Calculated properties

clean (10-10) surface of ruthenium, RuO4 adsorbed, supercell area of 0.92 nm²; r2SCAN+rVV10 (remark: a bond of the adsorbed molecule is much longer than in the gas; r2SCAN+rVV10's magnetism here may be an artefact); closest Ru···Ru contact between the adsorbed molecule and the surface 2.53 angstrom; nearest-neighbour distance from the molecule's O to surface Ru 2.01 angstrom; maximum Ru-O bond elongation upon adsorption 23 %; net QTAIM (Bader) charge of the adsorbed species -2.58 e